{"formula": "RuCuF7", "sg": "Imma", "xc": "r²SCAN+U", "number of 3d electrons per copper atom in filled states": 9.1, "centre of gravity of the occupied Cu 3d states with respect to the top of the valence band [eV]": -2.93, "number of 4d electrons per ruthenium atom in filled states": 5.2, "centre of gravity of the occupied Ru 4d states with respect to the top of the valence band [eV]": -4.24, "number of 2p electrons per fluorine atom in filled states": 5.5, "centre of gravity of the occupied F 2p states with respect to the top of the valence band [eV]": -3.12}
{"formula": "BaIn6Sn2", "sg": "P4/mmm", "xc": "DFT (r2SCAN)", "number of 5p electrons per barium atom in filled states": 6.0, "occupied Ba 5p band center relative to the Fermi level [eV]": -14.15, "number of 5s electrons per indium atom in filled states": 1.3, "occupied In 5s band center relative to the Fermi level [eV]": -4.50, "number of 5p electrons per indium atom in filled states": 1.7, "occupied In 5p band center relative to the Fermi level [eV]": -3.50}
{"formula": "Fe4TmGe2", "sg": "Pnnm", "xc": "DFT (r2SCAN)", "number of 5d electrons per thulium atom in filled states": 2.4, "occupied Tm 5d band center relative to the Fermi level [eV]": -2.68, "number of 3d electrons per iron atom in filled states": 6.8, "occupied Fe 3d band center relative to the Fermi level [eV]": -2.46, "number of 4s electrons per germanium atom in filled states": 1.4, "occupied Ge 4s band center relative to the Fermi level [eV]": -9.49}
{"formula": "CrLa2O6", "sg": "C2/c", "xc": "DFT (r2SCAN)", "number of 2p electrons per oxygen atom in filled states": 4.7, "centre of gravity of the occupied O 2p states with respect to the top of the valence band [eV]": -2.13}